We ran r²SCAN+SOC on hexagonal LiIO$_{3}$ and found that its calculated band gap E$_{g}$ is 4.18 eV. Experiment gives it an optical gap of 4.0 eV (single crystal, approximate one-photon absorption edge).
When cubic Ti$_{6}$In$_{2}$ON (Fm$\bar{3}$m) is calculated with HSE06 (remark: doubtful: it includes the strain energy of another functional's geometry), the energy of mixing ΔE$_{mix}$ (reference states: Ti$_{3}$InN and Ti$_{3}$InO, both in space group Pm$\bar{3}$m) is -11.02 meV atom⁻¹.
We ran PBEsol on Pt2AgGa2 (P-3m1) and found that its lowest q = 0 optical phonon frequency ν$_{opt}$ (minus sign if imaginary) is 70.39 cm-1.
When trigonal calcium zinc oxide (CaZn$_{7}$O$_{8}$) (P3m1) (biaxial ε$_{∥}$ = +1.5%, (10$\bar{1}$0) plane) is calculated with rigid-ion Morse (force field), the mean atomic volume is 12.4 Å³/atom.